TaWMo2C4 in No. 156, P atom occupying a C lattice site (next to 3 Ta and 3 W), 1 out of 16 by DFT-PBEsol => average DOS within approximately ±0.4 eV of the Fermi level 0.321 states/eV per atom
BaAgZn2 in No. 160, (11-20) face, 4.5-Å-thick slab by HISS => average DOS within approximately ±0.2 eV of the Fermi level 0.738 states/eV per atom
CaCr2O6 in C2/m, Y substituting for Ca, 1 in 4 by DFT-r2SCAN => net magnetic moment of the simulation cell (spin only) 9 μB, max. atomic spin moment m_s 1.409 μB
Si5C in No. 10, neutral Si vacancy (site 5 of 5), Si-rich limit, 48-atom supercell by SG4 (remark: doubtful: it includes the strain energy of another functional's geometry) => formation enthalpy 1.2 eV
Pt3AgCu8 in No. 12, (001) face, 19.2-Å-thick slab by DFT-r2SCAN (remark: doubtful: the cells may differ in a second way, such as a distortion that only some of them made, so their differences needn't come from the stated change) => workfunction 4.9 eV
Ni2AuCu in No. 99, (110) face, 5.7-Å-thick slab by WC (remark: doubtful: it includes the strain energy of another functional's geometry) => surface energy 2.2 J/m^2
TaVGa in No. 74 by DFT-r2SCAN => θ_D^el 426.5 K
Ru7Ir5 in P3m1, Co substituting for Ru (site 4 of 7), 14.3% Co by HISS (remark: doubtful: the cell isn't fully relaxed) => average DOS within approximately ±0.4 eV of the Fermi level 0.598 states/eV per atom, electron spin polarization in an energy window around E_F -2.59 %, net magnetic moment of the simulation cell (spin only) 4.577 μB, max. atomic spin moment m_s 2.429 μB
IrCuZnGa in I-4m2, (100) surface, 3.8 Å film by TM (remark: doubtful) => workfunction 4.3 eV
BaRh4Sn6 in No. 121, (001) face, 9.6-Å-thick slab by r2SCAN+SOC => workfunction 4.3 eV
Mg4AlSn in No. 123, (101) face, 3.9-Å-thick slab by DFT-HSE06 => average DOS within approximately ±0.2 eV of the Fermi level 0.375 states/eV per atom
Fe6CoPt2Ni in P4mm by DFT (LDA) => average DOS within approximately ±0.4 eV of the Fermi level 1.082 states/eV per atom, electron spin polarization in an energy window around E_F -29.81 %, max. atomic spin moment m_s 2.791 μB